DFT results

At the the study of doping limits (r2SCAN+rVV10, against HSE06's band edges) level, K3GaSb2 in Ibam, No. 72 shows an n-type doping limit below the conduction band minimum of 0.09 eV.

According to the study of doping limits (r2SCAN, against HSE06's band edges), Cu2In2TeS3 in C2, No. 5 has an n-type doping limit below the conduction band minimum of -0.15 eV and a p-type dopability limit above the valence band edge of -0.12 eV.

At the the study of doping limits (r2SCAN+rVV10, against HSE06's band edges) level, Zn5Te4S in Imm2, No. 44 shows an n-type doping limit below the conduction band minimum of 0.34 eV, a p-type dopability limit above the valence band edge of -0.70 eV and a lesser of the p-type doping limit above EV and the n-type doping limit below EC of -0.70 eV.

At the the study of doping limits (r2SCAN+rVV10, against HSE06's band edges) level, WSeS in Pnma, No. 62 shows an n-type doping limit below the conduction band minimum of -1.00 eV.